DFT results

Calculations on Ge2 Hf1 Ta2 (P4/mbm) with r2SCAN yield a theoretical VBM–CBM gap of 0.0 eV.

With r2SCAN, we obtain for a (001) film of DySe (about 12 Å thick) (remark: doubtful: the cells may be in different spin or electronic states, so their differences needn't come from the stated change) a work function φ of 2.2 eV.

With r2SCAN, we obtain for Sn substituting for Ir in KPbIrH6 (P3m1) (12.5% Sn) (remark: doubtful) a net spin magnetic moment per cell of 0.500 μ_B and a largest atomic spin magnetic moment of 0.064 μ_B.

With PBEsol, we obtain for chlorine incorporated on the sulfur sublattice in As2 S2 Ti7 (Imm2) (substituted fraction x = 1/6) a substitution energy of 2.2 eV.

With optB88-vdW, we obtain for the (110) surface of NiMoO4 (Cmcm) (9.4 Å film) (remark: doubtful) an electron affinity χ of 5.0 eV.

With PBEsol, we obtain for the (112̄0) facet of Er1 O2 Rb1 (R3̄m) (3.4 Å thin film) a largest atomic spin magnetic moment of 2.817 μ_B.

With PBEsol, we obtain for TaV4Ni (Cmmm) (remark: doubtful: the cell and its end members may not have kept one structure) a mixing energy relative to V₅Ni and Ta₅Ni in the Cmmm structure of 16.63 meV per atom.

Calculations on the (10-10) surface of SnGe (P63mc) (7.5 Å film, hydrogen-capped) with PBEsol yield a VBM depth below vacuum of 4.5 eV.

With r2SCAN, we obtain for the (101̄0) facet of Pt1 Si1 Zr1 (P6₃mc) (3.6 Å thin film) a mean density of states in a window of roughly ±0.2 eV centred on E_F of 1.210 states/eV per atom.

Calculations on a neutral H interstitial in HfRuPdGa (I-4m2) (32-atom cell, from the pure elements) with PBEsol yield an E_f of 0.2 eV.

With r2SCAN, we obtain for a neutral vacancy on the rhodium sublattice in Al2 Cu1 Ga1 Hf3 Rh2 (Cm) (periodic cell with 27 atoms) an average nearest-neighbor outward relaxation at the defect site of -0.029 angstrom and a maximum atomic displacement in the host lattice of 0.084 angstrom.

Calculations on the (110) facet of Ca1 Co1 H6 Li1 (F4̄3m) (4.7 Å thin film) with LAK (remark: doubtful: it includes the strain energy of another functional's geometry) yield a surface energy per unit area of 0.6 J/m².